DFT results

compound  system  theory  QTAIM atomic charge of O in the ground state [e]  O Bader charge variation ΔQ with respect to the perfect lattice [e]
m-zirconia  complex of the O self-interstitial and a H interstitial defect, charge -1, atom: O with 3 Zr at 2.09 to 2.14 Å and 3 O at 2.32 to 2.63 Å, 2.3 Å from the defect  r2SCAN  -1.28  0.02